First-principles data

At the HSE06-D3//r2SCAN+rVV10 level, Hf(OEt)4 adsorbed on α-cristobalite SiO2(101) with 4.9 single silanols per nm² (undissociated, 0.61 molecules/nm²) (remark: the same calculation in r2SCAN+rVV10 missed its lab check; counts from the monomer, though the vapour can be largely dimers; at best metastable, as a reacted form is lower in r2SCAN+rVV10) shows a binding energy to the surface (negative if bound) of -1.52 eV.
At the ωB97M-V//ωB97X-D3(BJ) level, gaseous AlMe2(vinyl) (name: dimethyl(vinyl)aluminium) shows an E(cation, optimized) − E(cation, neutral geometry) of -0.89 eV.
At the HSE level, a C dopant on a Ge site in ordered Ge0.25Si0.75 (P-4m2) (atomically ordered alloy, each species in equilibrium with its pure elemental phase) (remark: not checked against measurements) shows a defect formation enthalpy with the Fermi energy at midgap of 1.60 eV, a most stable charge state with the Fermi level at midgap of 0.00 e and a formation energy in the 0 charge state with the Fermi level at the valence band maximum of 1.60 eV.
At the RPBE on r2SCAN geometries level, Mo solute in Ir (Fm-3m) (remark: the same calculation in r2SCAN missed its lab check on differences between solutes; this route is in doubt) shows an activation energy for vacancy-mediated diffusion at equilibrium, referenced to the most stable site of 4.24 eV.
According to rev-vdW-DF2, the decomposition of adsorbed Mo((CH3)3CN)(NH3) to adsorbed Mo(NH3) and (CH3)3CN on the (001) surface of β-Mo2N terminated by molybdenum and nitrogen (remark: the program warned about an electronic state; the barrier may be too low, as DFT didn't follow the whole path) has a d(Mo–N) at the transition state for the bond being cleaved of 2.81 Å, a transition-state imaginary-mode wavenumber with immobile slab atoms, sign dropped of 74 cm⁻¹, a net Bader charge of the adsorbate at the transition state of -0.32 e and a ZPE correction to Ea,fwd of -0.02 eV.
According to HSE, near-interface N vacancy in Si4O5N2/Si(001) (distance to interface 2 = 3.7 Å, in a-Si4O5N2, Si coordination number 3) (remark: one site in one model; one charge is only metastable; the defect moves or rebonds away from this site; this method missed its lab check; includes rebonding) has an offset ΔQ of the potential energy minima in the configuration coordinate diagram, +1/0 of 10.7 amu^½ Å.
According to RPBE//rev-vdW-DF2, *WHBr → *WH + *Br over W(110) has a barrier height from the adsorbed reactant to the transition state of 0.53 eV.
At the HSE06 ΔSCF on r2SCAN+rVV10 geometries level, a surface Ga atom (bonded to 4 N; 1.9 Å below the surface's top heavy atom; one of 12 alike) of NH2-terminated GaN(0001) with NH3 replacing NH2 on one in four of the top Ga atoms (remark: its lab check passed, but had no case like this; the slab has an unscreened polarization field; the slab's own field lowers the top's lines by roughly 0.2 eV against the substrate's) shows a XPS chemical shift of Ga 2p3/2 from the substrate component of -0.09 eV.
According to HSE, an O vacancy (charge +1; the missing O was bonded to 1 Ga and 3 Zn; nearest metals Ga at 1.7 Å, Zn at 1.9 Å, Zn at 2.2 Å, Zn at 2.7 Å and Zn at 3.3 Å) in gallium zinc oxide (amorphous, 1 Ga per 5 Zn) (remark: not checked against measurements; a learned potential made the glass; the structure isn't a minimum in HSE06) has an energy above the average of the two neighbouring charge states (positive values indicate a form that is never stable) of 1.31 eV.
According to ωB97M-V//ωB97X-D3(BJ), gaseous WSF⁻ (anion of: fluorosulfidotungsten) (remark: a ground state's spin is unsure) has a lowest-energy spin multiplicity of 3.
At the PBE0-D3(BJ)//ωB97X-D3(BJ) level, the gas-phase dissociative electron attachment e⁻ + GaMePh → GaPh + CH3⁻ (remark: not checked against measurements) shows a 0 K thermochemical limit for the reaction of 1.51 eV.
According to LAK on r2SCAN geometries, an O atom (bonded to 3 In at 2.07 to 2.20 Å) in non-crystalline In–Ga–Zn oxide with [In]:[Ga]:[Zn] = 5:1:6 (no defects, quench #2) (remark: such values missed their lab check; a learned potential made the glass; the sign means little, as η is near 1) has a ¹⁷O quadrupolar coupling constant C_Q of -2.79 MHz.
At the r2SCAN+rVV10 on rescaled rev-vdW-DF2 geometries level, one fluorine atom incorporated on the cobalt sublattice of CoSi2 at 3.8 Å below the silicon-terminated (111) face (fluorine relaxes away from the ideal site) (remark: the same calculation in rev-vdW-DF2 missed its lab check on pure metals; the thin clean slab is slightly more stable with its upper planes slid) shows a formation energy of substitutional F on the Co site, with μ_F from gas-phase HF − ½ H2 and μ_Co from ferromagnetic bulk Co of 2.51 eV.
According to transition-state theory on ωB97M-V//r2SCAN+rVV10, the reaction Si-H* + Si3H8 → Si-SiH2(SiH3)* + SiH4 on Si(100)-(2×1):H with one H per dimer atom (lateral cell area 1.18 nm², under 10 Pa of gas) (remark: r2SCAN+rVV10 missed its lab check on sticking probabilities; with estimated vibrations) has a common logarithm of the forward reaction rate coefficient (per second, from the adsorbed state) at 250 °C of -12.6.
At the ωB97M-V//PBE0-D3(BJ) level, the gas-phase reaction Ge(OtBu)4 + HF → GeF(OtBu)3 + tBuOH (remark: not checked against measurements) shows an enthalpy change of the reaction at 298 K of -18.4 kJ mol⁻¹, a Gibbs free energy of reaction at 298 K and 1 bar of -38 kJ mol⁻¹, a Gibbs free energy of reaction at 500 K and 1 bar of -53 kJ mol⁻¹ and a Gibbs free energy of reaction at 700 K and 1 bar of -68 kJ mol⁻¹.
According to LDA, Be-doped wurtzite ZnO with Be on 50% of cation sites (fully relaxed Zn24Be24O48 supercell, one special quasi-random structure) (remark: not checked against measurements) has a static dielectric constant in the c-plane, strain-clamped of 8.57 and a κ33 (static, fixed strain) of 9.15.